PBEsol run on ordered In0.5Ga0.5As0.5Sb0.5 in P3m1, (11-20)-oriented surface, 4.3 Å film finished: calculated smallest direct gap = 1.464 eV
r2SCAN run on MoB in C2/c finished: electronic DOS in a window of about ±0.4 eV centered on the Fermi energy = 0.411 states/eV per atom